Calculated properties

Crystal, Space group, System, Functional, Incompressibility [GPa], measured
wurtzite HgTe, P63mc, on the lattice of CdTe, DFT-PBEsol, 46, "unstrained HgTe (F-43m): bulk modulus = 43.7 GPa (single crystal, 290 K, from measured single-crystal stiffnesses)"